Crystal  System  Functional  Remark  Shortest N–Ta bond length [angstrom]  Longest N-Ta bond distance [angstrom]  Nitrogen–hafnium bond distance to the adsorbate [angstrom]
θ-TaN(0001), with a full layer of NH in the places of the next N  surface N atom (bonded to 3 Ta, and to Hf of the adsorbate; level with the adsorbate-free surface's top heavy atom) beside the adsorbed product of the step N-H* + Hf(NMe2)4 → N-Hf(NMe2)3* + HNMe2, coverage 1.12 per nm²  r2SCAN+rVV10  an idealized termination; the program warned about the relaxation's electronic state; the product may have lower forms  2.04  2.09  2.16